First-principles data

Task: estimate the PET-OMat-S (machine-learned potential) result for Y5Ir2Sb (I4/mcm).
Answer: shear modulus (Hill average) 22.51 GPa, Young's modulus (Hill average) 60.22 GPa, elastic constant C11 93.18 GPa, elastic constant C12 47.60 GPa, elastic constant C13 51.76 GPa and elastic constant C33 71.31 GPa